Within r2SCAN, Mg7CuO8 in P4/mmm is found to have an elastic constant C13 of 110.3 GPa, an elastic constant C33 of 302.2 GPa, an elastic constant C44 of 143.8 GPa, a largest spin moment on one atom of 0.641 μB, a Poisson's ratio (Hill average) of 0.213 and a longitudinal speed of sound in a polycrystal of 9.078 km/s. Within PBEsol, PbLaPSe in R3m, No. 160 is found to have an elastic constant C13 of 39.91 GPa, an elastic constant C33 of 81.41 GPa, an elastic constant C44 of 39.41 GPa, a Poisson's ratio (Hill average) of 0.267, a longitudinal speed of sound in a polycrystal of 3.749 km/s and a transverse speed of sound in a polycrystal of 2.114 km/s. Within PBEsol, Ni4Au3 in I4/mmm, No. 139 (spin-polarized, FM) is found to have an elastic constant C13 of 185.3 GPa, an elastic constant C33 of 195.2 GPa, an elastic constant C44 of 79.25 GPa, a largest spin moment on one atom of 0.536 μB, a Poisson's ratio (Hill average) of 0.396 and a longitudinal speed of sound in a polycrystal of 4.131 km/s. Within PBEsol, VAu2 in P6/mmm, No. 191 (remark: not the ground state; doubtful) is found to have an elastic constant C13 of 71.57 GPa, an elastic constant C33 of 455.0 GPa, an elastic constant C44 of 23.35 GPa, a Poisson's ratio (Hill average) of 0.383, a longitudinal speed of sound in a polycrystal of 4.117 km/s and a transverse speed of sound in a polycrystal of 1.791 km/s.